Calculated properties

Compound & Space group & Theory & Result \\
\hline
Pd18P23S13 & P1 & r2SCAN & density 5.17 g/cm³; energy above competing phases 52 meV/atom; cohesive energy 3.98 eV/atom; states at Fermi level 0.17 per eV per atom \\
Cr3TeSe3 & P63/m & r2SCAN & density 5.07 g/cm³; energy above competing phases 106 meV/atom; cohesive energy 3.53 eV/atom; states at Fermi level 0.34 per eV per atom \\
Ba2HfO4 & I4/mmm & r2SCAN & density 7.34 g/cm³; cohesive energy 6.54 eV/atom \\
NaLi5BeTe4 & C2/c & optB86b-vdW & density 3.61 g/cm³; energy above competing phases 78 meV/atom \\
KPb6TcS24 & Pm & r2SCAN+rVV10 & density 4.40 g/cm³; energy above competing phases 168 meV/atom; cohesive energy 3.34 eV/atom \\
TeO2F2 & P21/c & r2SCAN+D4 & density 5.24 g/cm³ \\
Ba4Ga6O13 & I-43m & r2SCAN & density 4.52 g/cm³; energy above competing phases 67 meV/atom; cohesive energy 5.14 eV/atom \\
LiPtAsS2 & P21 & rev-vdW-DF2 & density 5.45 g/cm³; energy above competing phases 108 meV/atom \\
In6AlAs7 & R3 & r2SCAN+rVV10 & density 5.40 g/cm³; energy above competing phases 2 meV/atom; cohesive energy 3.33 eV/atom \\
Zr4C3H2 & R-3m & r2SCAN & density 6.32 g/cm³; energy above competing phases -12 meV/atom; cohesive energy 6.55 eV/atom; states at Fermi level 0.13 per eV per atom \\
Ba4Sr8Ca4LaAsS16 & I4/m & r2SCAN+rVV10 & density 3.77 g/cm³; energy above competing phases 46 meV/atom; cohesive energy 5.04 eV/atom \\
Y3Co7Au2 & Pmma & r2SCAN & density 9.04 g/cm³; energy above competing phases 50 meV/atom; cohesive energy 4.68 eV/atom; states at Fermi level 0.69 per eV per atom \\